formula  space group  system  functional  remark  result
wurtzite aluminum nitride  -  C–Li defect pair (C_N–Li_Al), S = 1/2 center, net charge -2, symmetry ~C3v  r2SCAN on HSE06 geometries  -  net spin on all the Al atoms 0.06 electrons; net spin on all the C atoms 0.69 electrons; net spin on all the Li atoms 0.07 electrons; net spin on all the N atoms 0.17 electrons
alpha-alumina  No. 167  Ca–Cu defect pair (Ca_Al–Cuᵢ), q = -1, S = 1/2, approximately C3 symmetry  hybrid DFT (HSE06)  this charge is never the stable one  net spin on all the Al atoms 0.33 electrons; net spin on all the Ca atoms 0.00 electrons; net spin on all the Cu atoms 0.22 electrons; net spin on all the O atoms 0.44 electrons